First-principles data

- HfTa5C6 (space group C2/m), dilute Mo solute: r²SCAN enthalpy of dissolution per Mo atom 0.19 eV, E_sol(Mo) at the solubility limit 0.51 eV, Mo solute misfit volume ΔV -1.1 Å³
- Hf6CN2 (space group P-31m), dilute solid solution of molybdenum: r²SCAN enthalpy of dissolution per Mo atom 1.13 eV, E_sol(Mo) at the solubility limit 1.33 eV, Mo solute misfit volume ΔV -6.4 Å³
- AlB2-type ZrB2 (space group P6/mmm), dilute solid solution of molybdenum: GGA-PBEsol enthalpy of dissolution per Mo atom -0.88 eV, E_sol(Mo) at the solubility limit 0.59 eV, Mo solute misfit volume ΔV -5.2 Å³
- SnGe3 (space group P-4m2), dilute solid solution of molybdenum: r²SCAN enthalpy of dissolution per Mo atom 2.20 eV, E_sol(Mo) at the solubility limit 2.64 eV, Mo solute misfit volume ΔV 2.0 Å³